Formula & Space group & System & Theory & Remark & Result \\
\hline
In$_3$Al$_2$As$_5$ & I$\bar{4}$m2 & indium-site silicon (site 2 of 2), 1 out of 9 & GGA-PBEsol & doubtful: it relaxed to a cell whose proportions differ from the given one's by over 8% & theoretical maximum gap around the Fermi energy 0.396 eV; theoretical E$_{gap}$ (HOMO-LUMO) 0.000 eV \\
SrCaCu2As2 & P-3m1 & (11-20) surface, 8.3 Å film & r²SCAN & - & VBM depth below vacuum 3.60 eV \\
BaRhZn$_2$ & R3m & - & PET-OMat-S (machine-learned potential) & - & volume per atom 24.6 Å^3/atom \\
Hf$_2$Sn$_2$S$_5$Se$_3$ & P3m1 & sulfur-site arsenic (site 4 of 5), 1 out of 15 & r²SCAN+D3(BJ) & - & lattice parameter a 3.694 Å; lattice parameter c 24.27 Å; doped-site bond distance d$_{avg}$, averaged over the 3 nearest neighbours 2.670 Å; volume change per atom 0.510 % \\
scheelite-type yttrium orthovanadate & - & neutral vacant yttrium site, 24-atom host supercell & LMBJ & - & net spin magnetic moment per cell 3 μB; maximum local spin moment 0.651 μB \\
Cu$_2$HgSiS$_2$Se$_2$ & Fmm2 & (110)-oriented surface, film 13.9 angstroms in thickness & HSE06 & - & VBM depth below vacuum 6.06 eV \\
MgCrO$_3$ & R$\bar{3}$ & (10$\bar{1}$1)-oriented surface, film 8.2 angstroms in thickness & LDA & - & electron affinity (EA) 4.19 eV \\
VPtSe4 & C2/m & - & r²SCAN+D3(BJ) & - & lattice parameter a 24.19 Å; length of lattice vector b 3.609 Å; lattice parameter c 5.916 Å; ρ$_{calc}$ 7.406 g cm⁻³; mean NN distance 2.451 Å; β angle of the conventional unit cell 102.6 ° \\
Sn4Se3S5 & - & sheet & r²SCAN & - & mean NN distance 2.612 Å; thickness t measured between outermost atomic centres 3.230 Å; lattice parameter a 7.466 Å; length of lattice vector b 12.92 Å; average distance between S and its 3 nearest neighbours 2.589 Å; average distance between Se and its 3 nearest neighbours 2.694 Å \\
BaReF$_6$ & R$\bar{3}$m & (11$\bar{2}$0)-oriented surface, film 11.2 angstroms in thickness & r²SCAN & - & magnetic moment per atom 0.38 μB/atom \\
MgScNb$_2$N$_4$ & P2/m & neutral vacant scandium site, vs. pure elements, 32 atoms/cell & HSE06 & doubtful: it includes the strain energy of another functional's geometry & E$_{form}$ 4.20 eV \\
K$_2$Cu$_3$Ge$_5$O$_{14}$ & P$\bar{1}$ & germanium-site indium (site 3 of 3), 1 out of 5 & HSE06 & doubtful: it includes the strain energy of another functional's geometry & energy of substitution 3.01 eV \\